{"formula": "4H-SiC", "sg": "P6₃mc, hexagonal", "case": "B_C, 4H polytype, charge 0, spin 1/2, on the quasi-cubic site of C, about C1 symmetry, nucleus: Si with 3 C at 1.87 to 1.91 Å and 1 B at 1.97 Å, 1.97 Å from the atom with the most spin", "xc": "HSE06", "remark": "the isotropic part lacks core polarization", "isotropic ²⁹Si hyperfine parameter A_iso [MHz]": -13.9, "²⁹Si anisotropic hyperfine parameter b (with A∥ = a + 2b) [MHz]": -15.8}
{"formula": "Si", "case": "Feᵢ, charge +1, spin 3/2, about C3v symmetry, nucleus: Si with 4 Si at 2.36 to 2.42 Å and 1 Fe at 2.70 Å, 2.7 Å from the atom with the most spin, mean of 3 alike", "xc": "r²SCAN on HSE06 geometries", "remark": "the isotropic part lacks core polarization", "isotropic ²⁹Si hyperfine parameter A_iso [MHz]": -6.37, "²⁹Si anisotropic hyperfine parameter b (with A∥ = a + 2b) [MHz]": -1.31}